{"formula": "Pd8Ga2B", "sg": "#12", "xc": "r²SCAN", "interband part of Im ε(ω) at a photon energy of 3 eV": 9.9, "interband part of Im ε(ω) at a photon energy of 5 eV": 6.4}
{"formula": "Sr6BiO8", "sg": "#225", "xc": "r²SCAN", "interband part of Im ε(ω) at a photon energy of 0.5 eV": 0.00, "interband part of Im ε(ω) at a photon energy of 0.75 eV": 0.00, "interband part of Im ε(ω) at a photon energy of 1 eV": 0.00, "interband part of Im ε(ω) at a photon energy of 1.25 eV": 0.00, "interband part of Im ε(ω) at a photon energy of 1.5 eV": 0.00, "interband part of Im ε(ω) at a photon energy of 2 eV": 0.02}